DFT results

Crystal; Symmetry; System; Method; Remark; Static permittivity; experiment
CaRhO6Br; P312; on the lattice of CaRhO6I; r²SCAN; doubtful; 17.6; -
SrPbSn2O6; R3; -; r²SCAN; -; 13.5; -
Al4PAs2Sb; I-4; -; PBEsol; doubtful; 12.0; -
Mg2HfO4; C2/m; -; PBEsol; -; 13.9; -
monoclinic hafnium oxide; -; +3.38% shear strain between [001] and [010]; r²SCAN; -; 17.6; unstrained HfO2 (monoclinic, P21/c): static permittivity 17
InGaAl2N4; Pmm2; -; PBEsol; -; 10.1; -
Rb2TlInO4; P2/m; -; r2SCAN+D3(BJ)-ATM; -; 11.7; -
MgCd4Se5; I-4m2; -; PBEsol; doubtful; 10.4; -
Mg2Te3O; P2_1; -; r²SCAN; -; 15.9; -
Li2MgHfSe4; P2/m; -; PBEsol; doubtful; 34.2; -
CsPtO6I; P312; -; r²SCAN; -; 7.0; -
Rb2OsO2F4; C2/m; -; r²SCAN; -; 7.3; -
GaAlSTe2; Cc; -; r²SCAN; -; 9.8; -
Rb2CaCd2O4; C2/m; -; r²SCAN; -; 9.4; -
Sr2TlIO6; R3; -; r²SCAN; -; 12.0; -
ordered Cs0.5Na0.5LaO2; P-6m2; -; PBEsol; -; 21.8; -